First-principles data

tungsten disilicide (001) contact on AlInAs₂(100) [zincblende (110)] by r2SCAN+rVV10 with HSE06 band edges (remark: this method failed a lab check: a barrier's change between two metals on one substrate) => n-type barrier height 0.66 eV, p-type barrier height 0.74 eV